Compound; Symmetry; Case; Method; Remark; Result
gaseous OsOCl2; -; name: dichlorooxoosmium; ωB97M-V//ωB97X-D3(BJ); -; "ΔE_relax (cation, neutral geometry → cation geometry) -0.15 eV; change in anion energy upon geometry optimization from the neutral structure -0.27 eV"
cubic silicon; #227; stretched along [111] with all other stress components relaxed to a constant 4 GPa hydrostatic pressure, stress and strain in excess of their hydrostatic values; RPBE; -; "true stress in tension at 1% strain 1.84 GPa; true stress in tension at 2.5% strain 4.54 GPa; true stress in tension at 5% strain 8.86 GPa; true stress in tension at 7.5% strain 12.8 GPa; true stress in tension at 10% strain 16.3 GPa; true stress in tension at 12.5% strain 19.2 GPa"
lanthanum-doped wurtzite Al0.67Sc0.33N (8.33% of cation sites); -; zero external stress, random alloy modelled by one Al28Sc16La4N48 SQS; r²SCAN+rVV10; -; "mean Born effective charge of Al, ⊥ c 2.67 e; mean transverse (Born) effective charge Z*_T of Al for displacement and polarization along c 2.74 e; mean Born effective charge of Sc, ⊥ c 3.05 e; mean transverse (Born) effective charge Z*_T of Sc for displacement and polarization along c 3.33 e; mean Born effective charge of La, ⊥ c 3.83 e; mean transverse (Born) effective charge Z*_T of La for displacement and polarization along c 3.77 e"
amorphous oxide of In and Zn in the atomic ratio 1:3; -; "Zn atom (neighbours O at 1.98, 2.00, 2.02 and 2.04 Å; H at 1.77 Å; nearest metal Zn at 3.00 Å; 1.77 Å from the defect) at an O vacancy holding two H (charge +1; as two H on metals; the missing O was bonded to 4 Zn; nearest metals Zn at 1.7 Å, Zn at 2.0 Å, Zn at 2.5 Å, Zn at 3.2 Å and Zn at 3.5 Å)"; LAK on r²SCAN geometries; "a learned potential made the glass; the structure isn't a minimum in HSE06; this form is never the stable one in HSE06"; "site-projected s spin magnetisation (PAW sphere) -0.011 electrons; p-orbital spin population in the atom's PAW sphere -0.011 electrons; n_d↑ − n_d↓ in the atom's PAW sphere 0.084 electrons"
aqueous-phase Si–O bond scission in the SiO2 cluster model Si(OSiH3)F2-OSiH3 by HF in the presence of HCl; -; 1 M pre-complexed etchant, +3 explicit H2O, associative route; ωB97M-V/C-PCM//B3LYP-D4; this method missed its lab check; "Gibbs free energy barrier at 25 °C (largest rise from the reactants or any preceding minimum) 61.0 kJ mol⁻¹; log10 of the pseudo-first-order Eyring rate constant per bond in s⁻¹ at 25 °C and 1 mol/L preassociated etchant 2.1"
cubic ruthenium aluminide; #221; free-standing (111) slab, 3.01 nm thick,, thickness 35 atomic layers, two Al-terminated surfaces, T = 300 K, I ∥ [1-21]; RPBE on rescaled r²SCAN geometries; not checked against measurements; "width-normalised Sharvin conductance G_Sh/W 33.6 G₀/nm; ballistic conductance per unit area 0.854 ×10¹⁵ S/m²; ballistic conductance per unit area relative to bulk 0.641; conductivity ratio σ/σ_bulk assuming equal, constant relaxation times 0.418"
the aqueous cleavage of the Si-O bond of SiH3-OH by HF2⁻; -; 3 further explicit waters, etchant at 1 mol/L, associative path; LC-ωPBE-D3(BJ)/SMD//B3LYP-D4; "this method missed its lab check; no saddle was found, so a constrained structure stands in for it"; Gibbs free energy of TS3 (Si-O bond cleavage) relative to the separated reactants at 25 °C 31.7 kJ mol⁻¹
beta-Si3N4; P63/m; Ge on N's site, charge 0, spin 1/2, on the N site with 3 Si at a mean 1.73 Å, about C3h symmetry, nucleus: N with 3 Si at 1.73 Å, 5.77 Å from the atom with the most spin, mean of 2 alike; HSE06; this charge is never the stable one; "¹⁴N principal hyperfine coupling constant (smallest in magnitude) 0.33 MHz; intermediate-magnitude principal value of the ¹⁴N hyperfine tensor 0.33 MHz; principal ¹⁴N hyperfine coupling constant of largest magnitude 1.02 MHz; core-polarization contribution to the ¹⁴N isotropic hyperfine coupling constant -0.18 MHz"
bare cubic TaN(100), distorted; -; etch step HCl(g) → Cl (on 1 Ta) + H (on 1 N) (HCl splitting its H-Cl bond, starting over Ta and N), 1.54 nm² cell; r²SCAN+rVV10; "its electronic state is in doubt; the ideal slab's distortion is peculiar to this cell"; ΔZPE of reaction (separated reactants → product) 0.16 eV
cubic iridium; #225; one helium atom captured by a single vacancy, He in 12-fold Ir coordination; r2SCAN; -; "He Bader charge -0.09 e; He Bader volume 4.8 Å3"
Ge-doped rocksalt GaN with Ge on 18.8% of cation sites and charge-compensating cation vacancies on 6.25%; -; zero external stress, random alloy modelled by one Ga36Ge9N48 SQS; HSE06 on r²SCAN+rVV10 geometries; the same calculation in r2SCAN+rVV10 missed its lab check; relative energy (wurtzite phase = 0) 742.2 meV per formula unit
amorphous InGaZnO4 (cooled at 270 K/ps); -; "In atom (with a share of the trapped electrons; neighbours O at 2.10, 2.20, 2.36 and 2.37 Å; nearest metal Ga at 2.64 Å; 2.53 Å from the defect) at interstitial H (charge -1; as a hydroxyl; nearest metals Zn at 2.4 Å, Zn at 2.4 Å, In at 2.5 Å, Ga at 2.6 Å and In at 2.6 Å)"; r²SCAN ΔSCF; "not checked against measurements; a learned potential made the glass; metals trap two of the electrons, and in HSE06 such forms are almost never as stable as charge +1; without the cell's charged background, about 0.2 eV higher per unit of positive charge"; ΔBE(In 3d) relative to the In mean in the defect-free film -0.21 eV
an isolated pair of neutral Nb and Xe atoms; -; lowest electronic state found, relative to the separate atoms; scalar-relativistic Hartree-Fock; not checked against measurements; "V(r = 0.35 Å) 8539.0 eV; V(r = 0.4 Å) 5875.7 eV; V(r = 0.45 Å) 4232.6 eV; V(r = 0.5 Å) 3154.5 eV; V(r = 0.6 Å) 1826.1 eV; V(r = 0.7 Å) 1069.0 eV"
NiSi; Pnma; Sn on Ni's site, rich limits set by the pure elements or spontaneous vacancies, ignoring other compounds; optB86b-vdW on r²SCAN geometries; not checked against measurements; "defect formation energy of dissolved Sn, Ni-rich chemical potentials, bulk Sn reference 4.32 eV; defect formation energy of dissolved Sn, Si-rich chemical potentials, bulk Sn reference 3.34 eV"
wurtzite GaN with 4.17% Ca and 4.17% Si on the cation sublattice; -; zero external stress, random alloy modelled by one Ga44Ca2Si2N48 SQS; r²SCAN+rVV10; -; "average effective coordination number of Ga 4.0; average bond length l_av of Ga 1.945 Å; average effective coordination number of Ca 4.0; average bond length l_av of Ca 2.229 Å; average effective coordination number of Si 4.0; average bond length l_av of Si 1.777 Å"
monoclinic zirconium dioxide; #14; Ti_i migration, path: the lowest for long-range travel along one line, charge +4; PBEsol; not checked against measurements; migration energy 2.19 eV
gaseous GaCl3(NH3)⁺; -; doublet, cation of: amminetrichlorogallium; ωB97X-D3(BJ); -; "Hirshfeld atomic charge of Ga 0.52 e; minimum Hirshfeld charge on a single Cl atom -0.10 e; most positive stockholder (Hirshfeld) charge of any Cl atom 0.07 e; Hirshfeld ligand charge q(NH₃) 0.45 e; Ga Hirshfeld spin population 0.01; lowest Hirshfeld spin population on a single Cl atom 0.00"
CCHCHCHCHO* + O* → CCHCHCHCO* + OH* on Ni(111); -; -; RPBE//rev-vdW-DF2; -; barrier height from the separately adsorbed reactants 1.48 eV
reaction RuO2Br(g) → RuOBr(g) + O(g); -; -; CCSD(T)//ωB97X-D3(BJ); "not checked against measurements; some of this molecule's thresholds have a large triples correction; a ground state's spin is unsure"; energy required to break the bond at T = 0 K 5.25 eV
zinc-blende GeSi; -; Y_Ge; HSE06; "not converged with the cell's size; a charge may not be stable; not checked against measurements"; emission linewidth at 300 K for electron capture by the 0 charge state 0.28 eV
clean Rh(111) surface; -; "surface Rh atom (bonded to 9 Rh, and to N of the adsorbate; 0.1 Å above the adsorbate-free surface's top heavy atom; one of 3 alike) beside adsorbed atomic N, areal coverage of 1.01 per square nanometer"; r²SCAN on r²SCAN+rVV10 geometries; -; "Rh Bader charge (ground state) 0.19 e; final-state Bader charge of Rh, including the core-hole charge 0.05 e"
a-InGaZnO (In:Ga:Zn = 3:1:1); -; "In atom (bonded to 6 O; 3.92 Å from the defect) at an O vacancy holding one H (charge -1; as H on metal; the missing O was bonded to 2 In and 2 Zn; nearest metals Ga at 1.6 Å, In at 1.6 Å, Zn at 2.1 Å, Ga at 3.2 Å and Zn at 3.4 Å)"; LAK on r²SCAN geometries; "such values missed their lab check, which had only other elements; a learned potential made the glass; it may ionize in a larger cell; metals trap two of the electrons, and in HSE06 such forms are almost never as stable as charge +1"; C_Q (e²qQ/h) of ¹¹⁵In 158 MHz
reaction Ni(EtCp)* → Ni* + (EtCp)* on Ni-terminated δ-Ni2Si(100) (axes b < a < c); -; -; optB88-vdW//rev-vdW-DF2; the same calculation in rev-vdW-DF2 missed its lab check; transition-state energy relative to the adsorbed reactant 0.71 eV
MoO2Cl2 on fluorinated anatase TiO2(101), 5.2 terminal + 5.2 bridging F per nm²; -; coverage 0.86 per nm², reacted: MoO2FCl2 (with F from the surface, on F and Ti); rev-vdW-DF2//r²SCAN+rVV10; "not checked against measurements; other products may be lower"; energy of reactive adsorption from the gas phase, negative for exothermic adsorption -0.26 eV
gaseous TaHF3; -; name: trifluorohydridotantalum; ωB97X-D3(BJ); -; "ZPE 0.343 eV; lowest harmonic wavenumber ν̃_min 147 1/cm; maximum harmonic vibrational wavenumber 1952 1/cm"
reaction HF + In(OH)2(OInF(OH)(H2O))(H2O) → InF2(OH)(H2O) + In(OH)3(H2O) in water; -; non-ionized species at 1 mol·L⁻¹ in pure water, solvent not modeled explicitly; ωB97M-V/SMD//B3LYP-D4; "checked against only a few measurements; the continuum hydrates HF too weakly"; "Δ_rG(25 °C) -1.0 kJ mol⁻¹; reaction energy (electronic, no ZPE or thermal corrections) 25.1 kJ mol⁻¹"
atomic H/Ti(0001), clean surface; -; surface concentration 0.84E14 cm-2; rev-vdW-DF2; "the same calculation in r2SCAN+rVV10 missed its lab check; the program warned about an electronic state"; "binding energy to the surface (negative if bound) -3.51 eV; adsorption energy relative to ½ H2 -1.08 eV"
polar Pca2₁ phase of Hf0.5Zr0.5O2 with 3.12 cat.% Mg and compensating vacancies on 1.56% of O sites; -; zero stress, single Zr16Hf15MgO63 SQS, homogeneous polarization switching via the tetragonal phase; HSE06 on r²SCAN+rVV10 geometries; not checked against measurements; polarisation switching barrier 46.4 meV per formula unit
Si (Fd-3m) with Sn on 0.781% of the Si sites (3.9×10²⁰ cm⁻³); -; periodic array of neutral dopants, at the undoped r2SCAN lattice, no spin-orbit coupling; LAK on r²SCAN geometries; not checked against measurements; "doped-to-undoped conduction band velocity ratio at the filling level for one electron per dopant, corrected for supercell band folding 1; conduction-band unfolding weight at the nominal Fermi energy for one electron per impurity 99 %; Sn character of the CB (at E_F for 1 e⁻ per dopant) 1.0 %; contribution of the replaced host atom to the conduction band before doping, at the Fermi level for one electron per dopant 0.8 %"
gas-phase dissociative electron attachment e⁻ + SnMe(NMe2) → SnMe + NMe2⁻; -; -; B2GP-PLYP-D3(BJ)//ωB97X-D3(BJ); not checked against measurements; thermodynamic threshold (T = 0 K) 2.33 eV
an isolated pair of neutral Se and Sn atoms; -; lowest electronic state found, relative to the separate atoms; scalar-relativistic CCSD(T); not checked against measurements; "V(r = 1.2 Å) 78.12 eV; V(r = 1.3 Å) 50.42 eV; V(r = 1.4 Å) 32.10 eV; V(r = 1.5 Å) 19.67 eV; V(r = 1.6 Å) 11.16 eV; V(r = 1.8 Å) 1.399 eV"
the first transition state in the aqueous cleavage of the Si-O bond of Si(OSiH3)2(NH2)-OSiH3 (a cluster model of silicon oxynitride) by HF2⁻; -; "3 further explicit waters, etchant at 1 mol/L, associative path; at this point: Si-F forms"; ωB97M-V/SMD//B3LYP-D4; -; "Si–O(leaving group) Wiberg bond index 0.77; charge of the central Si in Knizia's intrinsic atomic orbital scheme 1.91 e; IAO charge q(O) of the leaving atom -1.00 e; WBI of the forming Si–F bond 0.15"